Computed values

| Formula | System | Theory | Remark | Result |
|---|---|---|---|---|
| dried amorphous SiO2, with strained, exposed Si and 1.4 free OH per nm² | HfCl4 adsorbed on a full inhibitor layer of butanethiol (bound by BuSH → C4H9S* + H*; 0.7 per nm²), 1.45 nm² cell | transition-state theory on r2SCAN+rVV10 | not checked against measurements; one patch of a glass that a learned potential made; the slab has a lower form; with estimated vibrations | Arrhenius activation energy of molecular desorption (250 °C) 1.06 eV; log10 of the prefactor of molecular desorption in s⁻¹ (250 °C) 17.7; log10 of the rate constant of molecular desorption in s⁻¹ (150 °C) 5.1; log10 of the rate constant of molecular desorption in s⁻¹ (250 °C) 7.5; log10 of the rate constant of molecular desorption in s⁻¹ (350 °C) 9.1 |
| amorphous HfO2 with 6.7 OH per nm² | HfCl4 adsorbed on a full inhibitor layer of ethanol (bound by EtOH + OH* → C2H5O* + H2O; 5.9 per nm²), 1.19 nm² cell | transition-state theory on HSE06-D3(BJ)//r2SCAN+rVV10 | not checked against measurements; one patch of a glass that a learned potential made; with estimated vibrations | Arrhenius activation energy of molecular desorption (250 °C) 0.63 eV; log10 of the rate constant of molecular desorption in s⁻¹ (150 °C) 8.9; log10 of the rate constant of molecular desorption in s⁻¹ (250 °C) 10.4; log10 of the rate constant of molecular desorption in s⁻¹ (350 °C) 11.3 |
| amorphous Si3N4 surface with 4.3 NH2 nm⁻² and 4.3 NH nm⁻² | HfI4 adsorbed on a full inhibitor layer of acetic acid (bound by AcOH + NH2* → C2H3O2* + NH3; 4.3 per nm²), less one molecule per cell,, 1.16 nm² supercell | transition-state theory on rev-vdW-DF2//r2SCAN+rVV10 | not checked against measurements; one patch of a glass that a learned potential made; the slab has a lower form; with estimated vibrations | Arrhenius activation energy of molecular desorption (250 °C) 1.47 eV; log10 of the rate constant of molecular desorption in s⁻¹ (150 °C) 1.1; log10 of the rate constant of molecular desorption in s⁻¹ (250 °C) 4.5; log10 of the rate constant of molecular desorption in s⁻¹ (350 °C) 6.7 |
| Cu2O(100) with 5.6 bridging OH/nm² (model of native copper oxide) | tetraisopropoxohafnium adsorbed, 1.43 nm² supercell | transition-state theory on rev-vdW-DF2//r2SCAN+rVV10 | not checked against measurements; crowded by its periodic images; includes a rearrangement of the surface | Arrhenius activation energy of molecular desorption (250 °C) 1.27 eV; log10 of the rate constant of molecular desorption in s⁻¹ (150 °C) 7.5; log10 of the rate constant of molecular desorption in s⁻¹ (250 °C) 10.4; log10 of the rate constant of molecular desorption in s⁻¹ (350 °C) 12.3 |
| clean W(110) | MoCl5 adsorbed on a full inhibitor layer of hexafluoroacetylacetone (enol) (bound by Hhfac → C5HO2F6* + ½ H2; 2.0 per nm²), 1.48 nm² supercell | transition-state theory on rev-vdW-DF2//r2SCAN+rVV10 | not checked against measurements; with estimated vibrations | Arrhenius activation energy of molecular desorption (400 °C) 2.31 eV; log10 of the rate constant of molecular desorption in s⁻¹ (250 °C) -3.6; log10 of the rate constant of molecular desorption in s⁻¹ (400 °C) 1.4; log10 of the rate constant of molecular desorption in s⁻¹ (550 °C) 4.5 |
| clean Ru(0001) | dicarbonyl(cyclopentadienyl)cobalt adsorbed on a full inhibitor layer of butanethiol (bound by BuSH → C4H9S* + ½ H2; 5.7 per nm²), less one molecule per cell,, 1.57 nm² supercell | transition-state theory on optB88-vdW//r2SCAN+rVV10 | not checked against measurements; it binds more strongly between the inhibitors; rates may be too high at low temperature; with estimated vibrations | Arrhenius activation energy of molecular desorption (250 °C) 0.63 eV; log10 of the rate constant of molecular desorption in s⁻¹ (150 °C) 9.6; log10 of the rate constant of molecular desorption in s⁻¹ (250 °C) 11.1; log10 of the rate constant of molecular desorption in s⁻¹ (350 °C) 12.0 |
| bare TiN(100) slab | bis(cyclopentadienyl)dihydridomolybdenum adsorbed on a full inhibitor layer of bis(dimethylamino)dimethylsilane (bound by SiMe2(NMe2)2 → SiC4H12N* + C2H6N*; 1.1 per nm²), 1.78 nm² supercell | transition-state theory on rev-vdW-DF2//r2SCAN+rVV10 | not checked against measurements; its electronic state is in doubt; with estimated vibrations | Arrhenius activation energy of molecular desorption (250 °C) 0.48 eV; log10 of the rate constant of molecular desorption in s⁻¹ (150 °C) 11.3; log10 of the rate constant of molecular desorption in s⁻¹ (250 °C) 12.4 |
| amorphous Al2O3 with 7.2 OH per nm² | MoO2Cl2 adsorbed on a full inhibitor layer of pyrrole (bound by pyrrole + OH* → C4H4N* + H2O; 2.7 per nm²), 1.11 nm² cell | transition-state theory on HSE06-D3(BJ)//r2SCAN+rVV10 | not checked against measurements; one patch of a glass that a learned potential made; the slab has a lower form; with estimated vibrations | Arrhenius activation energy of molecular desorption (400 °C) 1.04 eV; log10 of the rate constant of molecular desorption in s⁻¹ (250 °C) 7.6; log10 of the rate constant of molecular desorption in s⁻¹ (400 °C) 9.9; log10 of the rate constant of molecular desorption in s⁻¹ (550 °C) 11.3 |
| clean Mo(110) | tricarbonyl(trimethylenemethane)ruthenium adsorbed on a full inhibitor layer of aniline (bound by aniline → C6H6N* + ½ H2; 2.6 per nm²), less one molecule per cell,, 1.54 nm² supercell | transition-state theory on optB88-vdW//r2SCAN+rVV10 | not checked against measurements; the adsorbed molecule has taken so much charge that it has all but reacted; with estimated vibrations | Arrhenius activation energy of molecular desorption (250 °C) 4.72 eV; log10 of the rate constant of molecular desorption in s⁻¹ (150 °C) -36.4; log10 of the rate constant of molecular desorption in s⁻¹ (250 °C) -25.6; log10 of the rate constant of molecular desorption in s⁻¹ (350 °C) -18.3 |